ScSe3Si [R-3, rhombohedral], isolated sheet, 4-layer-thick film
functional: HSE12
electron effective mass: 0.47 electron masses

GeSiO4 [P21/c]
functional: PBEsol
electron effective mass: 0.35 electron masses

ordered Cd0.25Zn0.75O [I-42m, tetragonal]
functional: r2SCAN+D3(BJ)
electron effective mass: 0.13 electron masses

ordered Rb0.4Na0.6Br [C2/m, monoclinic]
functional: LDA
electron effective mass: 0.33 electron masses

In2Rb2S3Se [Pm, monoclinic]
functional: r2SCAN
electron effective mass: 0.21 electron masses

InSbTe3 [Pnma], sheet, 2 layers
functional: HSE06+D3(BJ)
electron effective mass: 0.31 electron masses

Li2NaRh3S6 [R-3, rhombohedral]
functional: AM05
electron effective mass: 0.38 electron masses

As2Ge [Pbam, orthorhombic]
functional: HSE06+D3(BJ)
electron effective mass: 0.17 electron masses

AlLa4O12Y3 [P-1, triclinic]
functional: PBEsol
remark: doubtful
electron effective mass: 2.56 electron masses

In2Po5 [C2/m, monoclinic]
functional: r2SCAN+D4
electron effective mass: 0.09 electron masses

Br5ClKNa2Y [P1, triclinic]
functional: vdW-DF-C09
remark: doubtful
electron effective mass: 4.07 electron masses

Cd3MgSTe3 [R3m, rhombohedral]
functional: LDA
electron effective mass: 0.08 electron masses

alpha-cristobalite GeO2 [P41212]
functional: PBEsol
electron effective mass: 0.45 electron masses

HgVO3 [P-1], sheet, 2 layers
functional: rVV10
remark: doubtful
electron effective mass: 1.68 electron masses

In2Se5 [I4/m, tetragonal]
functional: PBEsol
electron effective mass: 0.18 electron masses

Ba2Ga2Al2Se5S3 [P1]
functional: r2SCAN
electron effective mass: 0.36 electron masses